Crystal & Space group & Functional & Result \\
\hline
Ir1 K2 O6 Rb3 & C2/m & r²SCAN & ρλ figure of merit along the worst transport axis 325 ×10⁻¹⁶ Ω m²; spin polarisation of the current 100 % \\
Ba2 Cs1 O6 Re1 & R-3 & r²SCAN shifted to the HSE06 gap & RI at 589 nm (polarization ⊥ c) 2.16; RI at 589 nm (along c) 2.18 \\
Ta1 Ti3 & Imm2 & r²SCAN & plasma frequency ωp 3.72 eV; vF,rms 3.00 ×10⁵ m/s; bulk resistivity × electron mean free path 11.5 ×10⁻¹⁶ Ω m²; lowest free-carrier plasma energy 3.06 eV; ħω_p (max) 4.20 eV; ρλ along the most favorable axis 8.82 ×10⁻¹⁶ Ω m² \\
Y4Fe3B6 & C2/m & r²SCAN & B0 103 GPa \\
Au1 Nb2 Pt1 & I4/mmm & r²SCAN & mean atomic volume 16.7 A^3/atom \\
Ag1 Ba1 P1 S4 & I-4 & r²SCAN+rVV10 & hole effective mass mh* in the (001) plane 1.9 m0; hole mass parallel to the c-axis 4.5 m0 \\
Ge2 Ni1 Ti1 & P4/nmm & r²SCAN & 3d orbital population per Ti atom (occupied states) 3.0; mean energy of the filled titanium 3d states measured from the Fermi level -1.96 eV; 3d orbital population per Ni atom (occupied states) 8.8; mean energy of the filled nickel 3d states measured from the Fermi level -2.41 eV; 4s orbital population per Ge atom (occupied states) 1.4; mean energy of the filled germanium 4s states measured from the Fermi level -9.01 eV \\
CrPd6Au3 & P21/m & r²SCAN & mean atomic volume 15.7 A^3/atom \\
Au1 S2 Y1 & P63/mmc & r²SCAN+rVV10 & C11 74.6 GPa; C12 33.6 GPa; C13 58.4 GPa; C33 207 GPa; C44 -0.1 GPa \\
Au2 Li1 Zn2 & C2/m & r²SCAN & orbital-resolved DOS at EF for Au 5d (eV⁻¹ per Au atom) 0.054; orbital-resolved DOS at EF for Zn 3d (eV⁻¹ per Zn atom) 0.005 \\
Sr2GaNbO6 & C2/m & r²SCAN & electron DOS mass mde 4.4 m0; effective density of states in the conduction band at 300 K 2.3e+20 cm^-3; CB1–CB2 separation 0.00 eV; mh* 1.9 m0; hole density-of-states effective mass 5.3 m0; effective density of states for holes at T = 300 K 3e+20 cm^-3 \\
La1 Nb7 O19 & P321 & r²SCAN shifted to the HSE06 gap & direct absorption edge (α = 1 μm⁻¹) 3.89 eV; theoretical absorption onset relative to the band gap 0.30 eV; direct absorption edge (α = 10 μm⁻¹) 4.42 eV; absorption coefficient at 589 nm from direct transitions 0.00 per μm; maximum theoretical PV efficiency for a 0.5-micrometer-thick absorber (direct absorption only) 0.1 % \\